First-principles data

## soda niter (sodium nitrate), point defect Ge(N), on 1 of 6 sublattice sites
r2SCAN results
ΔE_sub: -0.28 eV

## Sb3GaSeS3Te2 (Cm), sheet, 1 layer
r2SCAN+D3(BJ) results
⟨dNN⟩: 2.619 Å
thickness d from the bottommost to the topmost atom: 6.555 Å
lattice parameter along the a axis: 3.922 Å
cell length b: 7.248 Å

## HfO6Pb2Sn (Pmm2)
PBEsol results
mean atomic volume: 13.9 Å³/atom

## TiTaGe2Si2 (C2), (100) surface, 4.3 Å film
rev-vdW-DF2 results
work function: 4.57 eV

## InNTiZr (P-6m2)
PBE results
mean atomic volume: 16.1 Å³/atom

## Si2N2O (disilicon dinitride oxide) (Cmc2_1)
PBEsol+D3 results
heat of formation: -1.83 eV/atom
experimental value: formation enthalpy = -925 kJ/mol (sinoite, 298.15 K)

## AgIn (Pm)
PET-MAD-S 1.6 (machine-learned potential) results
heat of formation: -0.01 eV/atom

## SSeSn (P-3m1), freestanding sheet, 4-layer stack
LDA results
calculated Eg (direct): 1.045 eV